DFT results

With PBE+D3(BJ), we obtain for the (1 1 0) facet of KF (space group Fm-3m, #225) (thickness t = 5.6 Å) (remark: doubtful: it includes the strain energy of another functional's geometry) a surface energy γ of 0.6 J m⁻².

Calculations on the (0 0 1) facet of CoCu2 (space group I4/mmm, #139) (thickness t = 11.2 Å) with RPBE (remark: doubtful: it includes the strain energy of another functional's geometry) yield a surface energy γ of 1.3 J m⁻².